DFT results

Compound  Space group  Case  Method  Remark  Result
Au2KRbS2  Amm2, #38  P(S) defect (6-fold site), site fraction 1/8  DFT-PBEsol  -  total spin magnetic moment of the cell 1 μ_B; largest single-site spin moment (m_max) 0.299 μ_B
Mn8GaGe3  Amm2  -  optPBE-vdW  doubtful: it includes the strain energy of another functional's geometry  Mn2Ge–Mn2Ga mixing energy (I4/mmm endmembers as reference) 9.107 meV/atom
Hf3Cr2C2N3  R3m  -  DFT (r2SCAN)  -  electronic density of states near the Fermi level (within about 0.4 eV) 0.329 states/eV per atom; spin polarization near the Fermi level 22.91 %; largest single-site spin moment (m_max) 2.403 μ_B
MoTi4  P21/m, #11  -  DFT (r2SCAN)  -  V/N 16.7 A^3/atom